Calculated properties

According to r²SCAN, SrCuP2 (Fmm2) has a plasma frequency ω_p of 3.07 eV, a square root of the mean-square Fermi velocity of 3.78 ×10⁵ m/s, a ρ_0λ product of 22.0 ×10⁻¹⁶ Ω m², an ω_p,min of 0.88 eV, a ħω_p (max) of 3.77 eV and a resistivity scaling figure of merit ρλ for the best axis of 15.5 ×10⁻¹⁶ Ω m².
According to r²SCAN, Nb2Se (C2/m) (remark: metallic, and in good metals electrons carry most of the heat) has an electronic contribution to the thermal conductivity at 300 K (Wiedemann–Franz law) of 6.7 W/m-K, a bulk/shear modulus ratio of 2.16, a v_l of 5.15 km/s, a transverse acoustic velocity of 2.75 km/s, an average acoustic velocity of 3.08 km/s, a Debye temp. of 345 K and a minimum phonon thermal conductivity of 0.84 W/m-K.